Within r2SCAN, Mg2Pd4Sn3 (space group C2/m) is found to have a shortest interatomic distance d_min of 2.708 Å.
Ca2WO5 (space group C2) was studied in HSE06, where its shortest interatomic distance d_min equals 1.776 Å.
NaAsS2 (space group C2/c) was studied in HSE06, where its shortest interatomic distance d_min equals 2.242 Å.
Within PBEsol, Zr2Ti4MoN7 (space group C2/m) is found to have a shortest interatomic distance d_min of 2.034 Å.
Within r2SCAN, Ti2Ta2C3 (space group C2/m) is found to have a shortest interatomic distance d_min of 2.111 Å.
Within HSE06, MgCdSe2 (space group Cm) is found to have a shortest interatomic distance d_min of 2.576 Å.
Within r2SCAN, TiGeO4 (space group P21/c) is found to have a shortest interatomic distance d_min of 1.876 Å.
InSnI3 (space group C2/m) was studied in HSE06, where its shortest interatomic distance d_min equals 2.979 Å.
Within PBEsol, NbCrTe5 (space group P21/m) is found to have a shortest interatomic distance d_min of 2.670 Å.
Within r2SCAN, TiAu9 (space group C2/m) is found to have a shortest interatomic distance d_min of 2.826 Å.
a (101)-oriented V5Se4 surface (space group I4/m) (film 12.3 angstroms in thickness) was studied in r2SCAN, where its shortest interatomic distance d_min equals 2.340 Å.
Nb2NiGe2 (space group C2/m) was studied in r2SCAN, where its shortest interatomic distance d_min equals 2.267 Å.
In3Al2AsSb4 (space group C2) was studied in HSE06, where its shortest interatomic distance d_min equals 2.492 Å.
Within r2SCAN, Y6BiSe5 (space group C2/m) is found to have a shortest interatomic distance d_min of 2.817 Å.
Within r2SCAN, Sc2Mn2Ga2C (space group C2/m) is found to have a shortest interatomic distance d_min of 1.825 Å.
Within r2SCAN, PdAu3Al (space group C2/m) is found to have a shortest interatomic distance d_min of 2.537 Å.
Within r2SCAN, Ti5Nb2 (space group C2/c) is found to have a shortest interatomic distance d_min of 2.762 Å.
Within HSE06, YInSe3 (space group P21/m) is found to have a shortest interatomic distance d_min of 2.525 Å.
CuIn2Sb2 (space group P21/c) was studied in r2SCAN, where its shortest interatomic distance d_min equals 2.638 Å.
Within PBEsol, the (001) surface of Cs2PuO2Cl4 (space group C2/m) (5.9 Å film) (remark: doubtful: the run may have ended in a false, metastable or unconverged electronic or spin state) is found to have a shortest interatomic distance d_min of 1.757 Å.
BaAs2P (space group C2/m) was studied in HSE06, where its shortest interatomic distance d_min equals 2.204 Å.
Fe3Pt2Ni (space group C2/m) was studied in r2SCAN, where its shortest interatomic distance d_min equals 2.526 Å.
Ba2SbSnP (space group P21/m) was studied in HSE06, where its shortest interatomic distance d_min equals 2.568 Å.
CaSe2O5 (space group C2/c) was studied in HSE06, where its shortest interatomic distance d_min equals 1.643 Å.
AgCu9 (space group C2/m) was studied in r2SCAN, where its shortest interatomic distance d_min equals 2.493 Å.
Ag4Cu (space group C2/m) was studied in r2SCAN, where its shortest interatomic distance d_min equals 2.458 Å.
Within HSE06, MgY2F8 (space group C2/m) is found to have a shortest interatomic distance d_min of 1.898 Å.
Zn6S5Te (space group C2) was studied in HSE06, where its shortest interatomic distance d_min equals 2.347 Å.
Within r2SCAN, NaMn3O6 (space group C2/m) is found to have a shortest interatomic distance d_min of 1.905 Å.
Pt2NiCu3 (space group C2/m) was studied in r2SCAN, where its shortest interatomic distance d_min equals 2.506 Å.
Within HSE06, Mg2Zn2Se3Te (space group Cm) is found to have a shortest interatomic distance d_min of 2.470 Å.
Within r2SCAN, the (11-20) surface of FeCo4Ni (space group P3m1) (7.4 Å film) is found to have a shortest interatomic distance d_min of 2.355 Å.